When CHI$_2$ → CHI + I (gas phase) is calculated with B2GP-PLYP-D3(BJ)//ωB97X-D3(BJ) (remark: not checked against measurements; a ground state's spin is unsure), the bond dissociation energy at 0 K is 2.56 eV.

We ran B2GP-PLYP-D3(BJ)//ωB97X-D3(BJ) on the gas-phase dissociation GeMe3(OH) → GeMe2(OH) + CH3 (remark: not checked against measurements) and found that its bond dissociation energy at 0 K is 3.36 eV.

When TaCl$_3$(NH$_2$)(g) dissociating to TaCl$_3$(g) and NH$_2$(g) is calculated with B2GP-PLYP-D3(BJ)//ωB97X-D3(BJ) (remark: not checked against measurements; a ground state's spin is unsure), the bond dissociation energy at 0 K is 4.10 eV.

When GeFI$_2$ → GeI$_2$ + F (gas phase) is calculated with PBE0-D3(BJ)//ωB97X-D3(BJ) (remark: not checked against measurements), the bond dissociation energy at 0 K is 3.40 eV.

When the gas-phase dissociation Ta(NMe2)4 → Ta(NMe2)3 + NMe2 is calculated with ωB97M-V//ωB97X-D3(BJ) (remark: not checked against measurements), the bond dissociation energy at 0 K is 3.62 eV.

We ran PBE0-D3(BJ)//ωB97X-D3(BJ) on the gas-phase dissociation Pd(allyl)(NH2) → Pd(allyl) + NH2 (remark: not checked against measurements) and found that its bond dissociation energy at 0 K is 2.84 eV.

We ran ωB97M-V//ωB97X-D3(BJ) on the gas-phase dissociation SiMe(NC4H8) → SiMe + NC4H8 (ligand: pyrrolidino) (remark: not checked against measurements) and found that its bond dissociation energy at 0 K is 4.03 eV.

When the gas-phase dissociation MoO(Me-amd)2 → Mo(Me-amd)2 + O (Me-amd: N,N'-dimethylacetamidinato) is calculated with B2GP-PLYP-D3(BJ)//ωB97X-D3(BJ) (remark: not checked against measurements), the bond dissociation energy at 0 K is 7.27 eV.

We ran r2SCAN-D4//ωB97X-D3(BJ) on IrHF$_3$ → IrF$_3$ + H (gas phase) (remark: not checked against measurements) and found that its bond dissociation energy at 0 K is 2.55 eV.

We ran r2SCAN-D4//ωB97X-D3(BJ) on the gas-phase dissociation TeHMe → TeH + CH3 (remark: not checked against measurements) and found that its bond dissociation energy at 0 K is 2.03 eV.

When the gas-phase dissociation RhCp(CO)(SMe2) → RhCp(SMe2) + CO is calculated with r2SCAN-D4//ωB97X-D3(BJ) (remark: not checked against measurements; a ground state's spin is unsure), the bond dissociation energy at 0 K is 2.68 eV.

We ran CCSD(T)//ωB97X-D3(BJ) on the gas-phase dissociation PHMe2 → PMe2 + H (remark: not checked against measurements) and found that its bond dissociation energy at 0 K is 3.38 eV.

We ran PBE0-D3(BJ)//ωB97X-D3(BJ) on the gas-phase dissociation SnH2(OH2) → SnH2 + H2O (remark: not checked against measurements) and found that its bond dissociation energy at 0 K is 0.49 eV.

When PH$_2$(SiH$_3$)(g) dissociating to PH$_2$(g) and SiH$_3$(g) is calculated with ωB97M-V//ωB97X-D3(BJ) (remark: not checked against measurements), the bond dissociation energy at 0 K is 3.06 eV.

When IrO$_2$H$_2$ → Ir(O)H$_2$ + O (gas phase) is calculated with CCSD(T)//ωB97X-D3(BJ) (remark: not checked against measurements; some of this molecule's thresholds have a large triples correction), the bond dissociation energy at 0 K is 4.89 eV.

We ran r2SCAN-D4//ωB97X-D3(BJ) on the gas-phase dissociation SiCl(NH3) → SiCl + NH3 (remark: not checked against measurements) and found that its bond dissociation energy at 0 K is 0.96 eV.

When the gas-phase dissociation InH2(NMe3) → InH2 + NMe3 is calculated with CCSD(T)//ωB97X-D3(BJ) (remark: not checked against measurements), the bond dissociation energy at 0 K is 0.84 eV.

We ran ωB97M-V//ωB97X-D3(BJ) on RhS$_2$ → RhS + S (gas phase) (remark: not checked against measurements; unsure, as CCSD(T) disagrees; a ground state's spin is unsure; a species has a lower, rearranged form) and found that its bond dissociation energy at 0 K is 2.86 eV.

We ran PBE0-D3(BJ)//ωB97X-D3(BJ) on the gas-phase dissociation InCl2(OEt) → InCl2 + OEt (remark: not checked against measurements; a structure keeps a stray imaginary mode) and found that its bond dissociation energy at 0 K is 2.67 eV.

We ran r2SCAN-D4//ωB97X-D3(BJ) on the gas-phase dissociation Si(nPr)(OMe)3 → Si(OMe)3 + nPr (remark: not checked against measurements) and found that its bond dissociation energy at 0 K is 3.62 eV.

When the gas-phase dissociation Mo(MeCp) → Mo + MeCp is calculated with CCSD(T)//ωB97X-D3(BJ) (remark: not checked against measurements), the bond dissociation energy at 0 K is 2.28 eV.

When NCl$_3$ → NCl$_2$ + Cl (gas phase) is calculated with CCSD(T)//ωB97X-D3(BJ) (remark: not checked against measurements), the bond dissociation energy at 0 K is 1.45 eV.

When SiCl$_2$(OH$_2$)(g) dissociating to SiCl$_2$(g) and H$_2$O(g) is calculated with CCSD(T)//ωB97X-D3(BJ) (remark: not checked against measurements), the bond dissociation energy at 0 K is 0.40 eV.

We ran B2GP-PLYP-D3(BJ)//ωB97X-D3(BJ) on the gas-phase dissociation InMe2(OPh) → InMe2 + OPh (remark: not checked against measurements; spin-contaminated) and found that its bond dissociation energy at 0 K is 3.10 eV.

When Zr(O)H$_2$ → Zr(O)H + H (gas phase) is calculated with PBE0-D3(BJ)//ωB97X-D3(BJ) (remark: not checked against measurements), the bond dissociation energy at 0 K is 2.83 eV.

When the gas-phase dissociation BHMe2 → BHMe + CH3 is calculated with B2GP-PLYP-D3(BJ)//ωB97X-D3(BJ) (remark: not checked against measurements), the bond dissociation energy at 0 K is 4.36 eV.

We ran ωB97M-V//ωB97X-D3(BJ) on the gas-phase dissociation BCl(NMe2) → B(NMe2) + Cl (remark: not checked against measurements) and found that its bond dissociation energy at 0 K is 3.64 eV.

We ran ωB97M-V//ωB97X-D3(BJ) on GaH$_2$(OH)(g) dissociating to GaH$_2$(g) and OH(g) (remark: not checked against measurements) and found that its bond dissociation energy at 0 K is 4.56 eV.

When the gas-phase dissociation ZrMeF → ZrF + CH3 is calculated with PBE0-D3(BJ)//ωB97X-D3(BJ) (remark: not checked against measurements; a ground state's spin is unsure), the bond dissociation energy at 0 K is 3.17 eV.

We ran ωB97M-V//ωB97X-D3(BJ) on the gas-phase dissociation (SiCl3)2O → SiCl3O + SiCl3 (parent molecule: hexachlorodisiloxane) (remark: not checked against measurements) and found that its bond dissociation energy at 0 K is 5.94 eV.

We ran PBE0-D3(BJ)//ωB97X-D3(BJ) on HfF$_2$(NH$_2$)(g) dissociating to HfF$_2$(g) and NH$_2$(g) (remark: not checked against measurements; the spin-orbit correction may lower a closed shell slightly too much) and found that its bond dissociation energy at 0 K is 4.53 eV.

We ran CCSD(T)//ωB97X-D3(BJ) on AsH$_2$(NH$_2$) → AsH(NH$_2$) + H (gas phase) (remark: not checked against measurements) and found that its bond dissociation energy at 0 K is 2.90 eV.